amorphous SiO$_2$ with 4.1 OH per 100 Å² of surface, reaction OH* + Si(OH)(OtBu)3 → C12H27O4Si* + H2O (Si(OH)(OtBu)3 = tris(tert-butoxy)(hydroxy)silane) at a full inhibitor layer of (dimethylamino)trimethylsilane (bound by SiMe3(NMe2) + H* → SiC3H9* + C2H7N; 2.8 per nm²), less one molecule per cell,, 1.45 nm² supercell, gas pressure 10 Pa | transition-state theory on rev-vdW-DF2//r2SCAN+rVV10 (remark: not checked against measurements; one patch of a glass that a learned potential made; the slab has a lower form; with estimated vibrations) | log10 of net reaction events per site per second at 150 °C, disregarding competing reactions -12.0 | log10 of net reaction events per site per second at 250 °C, disregarding competing reactions -10.4 | log10 of net reaction events per site per second at 350 °C, disregarding competing reactions -9.2